gas-phase conversion of Ta(CH3)3Cl2 to Ta(HCOO)(CH3)2Cl2 via protonolysis by HCOOH with release of CH4 / PBE0-D3(BJ)//ωB97X-D3(BJ) (remark: the same calculation in ωB97M-V missed its lab check on activation energies) / activation enthalpy at 298 K (from separated reactants, singlet path) 3.5 kJ/mol
surface reaction RuF2* + H* ⟶ RuF* + HF* on the Al/Ru-terminated RuAl(110) slab / rev-vdW-DF2 (remark: this method missed its lab check; the saddle is only one stage's, and another may be higher; DFT didn't follow the whole path) / activation barrier from the separately adsorbed reactants 1.63 eV
Ge(110), with one H on each top Ge atom, etch step (*Ge)(*GeH)2Ge• + ClF3(g) → (*Ge)(*GeH)2GeF + ClF2(g) (the dangling bond taking F from ClF3), 1.36 nm² cell / rev-vdW-DF2//r2SCAN+rVV10 (remark: not checked against measurements; a structure isn't fully relaxed; other bonds change too) / reaction energy (from the separated reactants to the separated products) -2.65 eV / desorption energy of the gaseous product 1.90 eV
α-quartz SiO2, substitutional Mg on the Si site next to substitutional P on the Si site, total magnetic moment 1 μB for q = +2 and 0 μB for q = +1 / HISS (remark: it has rearranged away from the named sites; such values missed their lab check) / relaxation energy (charge +2, from the geometry of charge +1) 1.62 eV / Huang Rhys factor (charge +2, from the geometry of charge +1) 44 / effective phonon energy (charge +2, along the +2/+1 configuration coordinate) 31 meV / relaxation energy (charge +1, from the geometry of charge +2) 1.78 eV / Huang Rhys factor (charge +1, from the geometry of charge +2) 44 / effective phonon energy (charge +1, along the +2/+1 configuration coordinate) 35 meV